First-principles data

Q: What does hybrid DFT (HSE06) give for La on Zr's site next to N on O's site in monoclinic ZrO2 in P21/c (charge +1, spin 1/2, on the O site with 3 Zr at a mean 2.09 Å, about C1 symmetry, nucleus: O with 1 N at 1.38 Å and 3 Zr at 2.29 to 2.33 Å, 1.38 Å from the atom with the most spin)?
A: The smallest-magnitude principal value of the ¹⁷O hyperfine tensor is 8.32 MHz, the oxygen-17 hyperfine interaction tensor eigenvalue with the middle absolute value is 12.1 MHz, the ¹⁷O A-tensor eigenvalue of largest magnitude is -60.6 MHz and the core-polarisation term of the isotropic ¹⁷O HFCC is 17.6 MHz.

Q: What does hybrid DFT (HSE06) give for La on Al's site next to Y on Al's site in alpha-Al2O3 in R-3c (charge +1, spin 1/2, about C1 symmetry, nucleus: O with 4 Al at 1.82 to 1.98 Å, 2.76 Å from the atom with the most spin)?
A: The smallest-magnitude principal value of the ¹⁷O hyperfine tensor is 0.42 MHz, the oxygen-17 hyperfine interaction tensor eigenvalue with the middle absolute value is 0.46 MHz, the ¹⁷O A-tensor eigenvalue of largest magnitude is -10.6 MHz and the core-polarisation term of the isotropic ¹⁷O HFCC is 2.88 MHz.

Q: What does hybrid DFT (HSE06) give for an Y_Hf-F_O pair in hafnon (HfSiO₄) (charge +1, spin 1/2, about Cs symmetry, nucleus: O with 1 Si at 1.61 Å, 1 Y at 2.20 Å and 1 Hf at 2.23 Å, 2.98 Å from the atom with the most spin, mean of 2 alike)?
A: The smallest-magnitude principal value of the ¹⁷O hyperfine tensor is 1.29 MHz, the oxygen-17 hyperfine interaction tensor eigenvalue with the middle absolute value is 1.45 MHz, the ¹⁷O A-tensor eigenvalue of largest magnitude is -13.2 MHz and the core-polarisation term of the isotropic ¹⁷O HFCC is 3.87 MHz.

Task: estimate the hybrid DFT (HSE06) result for a P_Si-N_O pair in ZrSiO₄ in I4₁/amd, No. 141 (charge -1, spin 1/2, about C1 symmetry, nucleus: O with 1 Si at 1.61 Å and 2 Zr at 2.19 to 2.20 Å, 2.2 Å from the atom with the most spin) (remark: this charge is never the stable one).
Answer: smallest-magnitude principal value of the ¹⁷O hyperfine tensor 3.18 MHz, oxygen-17 hyperfine interaction tensor eigenvalue with the middle absolute value 8.01 MHz, ¹⁷O A-tensor eigenvalue of largest magnitude 8.45 MHz and core-polarisation term of the isotropic ¹⁷O HFCC 0.46 MHz

Task: estimate the hybrid DFT (HSE06) result for an Oᵢ-Ti_Hf pair in monoclinic HfO₂ in P2₁/c, No. 14 (charge -1, spin 1/2, about C1 symmetry, nucleus: O with 1 O at 2.03 Å and 3 Hf at 2.08 to 2.22 Å, 2.03 Å from the atom with the most spin) (remark: this charge is never the stable one).
Answer: smallest-magnitude principal value of the ¹⁷O hyperfine tensor 12.6 MHz, oxygen-17 hyperfine interaction tensor eigenvalue with the middle absolute value 13.3 MHz, ¹⁷O A-tensor eigenvalue of largest magnitude -183 MHz and core-polarisation term of the isotropic ¹⁷O HFCC 56.8 MHz

Q: What does hybrid DFT (HSE06) give for a Si_Ga-Li_Ga pair in β-Ga₂O₃ in C2/m, No. 12 (charge 0, spin 1/2, on the Ga site with 4 O at a mean 1.84 Å and the Ga site with 4 O at a mean 1.84 Å, about C1 symmetry, nucleus: O with 2 Ga at 1.89 to 2.01 Å and 1 Li at 1.99 Å, with the most spin)?
A: The smallest-magnitude principal value of the ¹⁷O hyperfine tensor is 67.9 MHz, the oxygen-17 hyperfine interaction tensor eigenvalue with the middle absolute value is 70.4 MHz, the ¹⁷O A-tensor eigenvalue of largest magnitude is -313 MHz and the core-polarisation term of the isotropic ¹⁷O HFCC is 109 MHz.

Q: What does hybrid DFT (HSE06) give for a W_Hf-Si_Hf pair in HfZrO₄ in Pc, No. 7 (polar orthorhombic phase, Hf and Zr in alternate (001) planes, charge 0, spin 1, about C1 symmetry, nucleus: O with 1 W at 2.08 Å, 2 Zr at 2.15 to 2.23 Å and 1 Hf at 2.24 Å, 2.08 Å from the atom with the most spin)?
A: The smallest-magnitude principal value of the ¹⁷O hyperfine tensor is 1.13 MHz, the oxygen-17 hyperfine interaction tensor eigenvalue with the middle absolute value is -1.99 MHz, the ¹⁷O A-tensor eigenvalue of largest magnitude is 5.56 MHz and the core-polarisation term of the isotropic ¹⁷O HFCC is 1.40 MHz.

Task: estimate the hybrid DFT (HSE06) result for the Fe_Ge defect in tetragonal GeO₂ (charge +1, spin 3/2, about D2h symmetry, nucleus: O with 1 Fe at 1.84 Å and 2 Ge at 1.90 to 1.97 Å, 1.84 Å from the atom with the most spin, mean of 4 alike).
Answer: smallest-magnitude principal value of the ¹⁷O hyperfine tensor -4.95 MHz, oxygen-17 hyperfine interaction tensor eigenvalue with the middle absolute value 5.98 MHz, ¹⁷O A-tensor eigenvalue of largest magnitude -17.8 MHz and core-polarisation term of the isotropic ¹⁷O HFCC 1.51 MHz

Q: What does hybrid DFT (HSE06) give for Sc on Mg's site next to a vacancy of Mg in MgO in Fm-3m (charge +2, spin 3/2, about C2v symmetry, nucleus: O with 6 Mg at 2.08 to 2.13 Å, 2.95 Å from the atom with the most spin, mean of 4 alike)?
A: The smallest-magnitude principal value of the ¹⁷O hyperfine tensor is 0.99 MHz, the oxygen-17 hyperfine interaction tensor eigenvalue with the middle absolute value is 1.03 MHz, the ¹⁷O A-tensor eigenvalue of largest magnitude is -3.19 MHz and the core-polarisation term of the isotropic ¹⁷O HFCC is 1.10 MHz.

Task: estimate the hybrid DFT (HSE06) result for the Ru_Ti defect in rutile (TiO₂) (charge +3, spin 1/2, about Cs symmetry, nucleus: O with 3 Ti at 1.93 to 2.03 Å, 3.56 Å from the atom with the most spin, mean of 2 alike).
Answer: smallest-magnitude principal value of the ¹⁷O hyperfine tensor 0.30 MHz, oxygen-17 hyperfine interaction tensor eigenvalue with the middle absolute value 0.48 MHz, ¹⁷O A-tensor eigenvalue of largest magnitude -4.63 MHz and core-polarisation term of the isotropic ¹⁷O HFCC 1.22 MHz

Task: estimate the hybrid DFT (HSE06) result for a S_O-Cu_Zn pair in wurtzite ZnO in P6₃mc, No. 186 (charge +2, spin 1/2, about C1 symmetry, nucleus: O with 4 Zn at 1.97 to 2.00 Å, 2.87 Å from the atom with the most spin).
Answer: smallest-magnitude principal value of the ¹⁷O hyperfine tensor -0.36 MHz, oxygen-17 hyperfine interaction tensor eigenvalue with the middle absolute value -0.39 MHz, ¹⁷O A-tensor eigenvalue of largest magnitude -5.18 MHz and core-polarisation term of the isotropic ¹⁷O HFCC 1.10 MHz